Computed values

1. GaInN2 (No. 156): PBEsol+SOC electron band mass 0.05 m_e
2. ZrY2SiO7 (No. 8): PBEsol electron band mass 0.49 m_e